DFT results

Task: estimate the r²SCAN on HSE06 geometries result for S on C's site next to vanadium (V, which isn't a vacancy) on Si's site in 4H-SiC [P63mc] (4H polytype, charge 0, spin 3/2, on the quasi-cubic site of C and the quasi-cubic site of Si, about Cs symmetry, nucleus: S with 3 Si at 2.17 Å and 1 V at 2.30 Å, part of the defect, 2.3 Å from the atom with the most spin) (remark: the isotropic part lacks core polarization).
Answer: isotropic ³³S hyperfine constant -8.62 MHz and b(³³S) [A∥ = a + 2b] -0.16 MHz

Task: estimate the r²SCAN on HSE06 geometries result for a defect pair of a silicon-on-aluminum substitution and a sulfur-on-nitrogen substitution in aluminium nitride (charge +1, spin 1/2, about Cs symmetry, nucleus: S with 3 Al at 2.23 to 2.27 Å and 1 Si at 2.30 Å, part of the defect, 2.3 Å from the atom with the most spin) (remark: the isotropic part lacks core polarization).
Answer: isotropic ³³S hyperfine constant 1.45 MHz and b(³³S) [A∥ = a + 2b] 0.31 MHz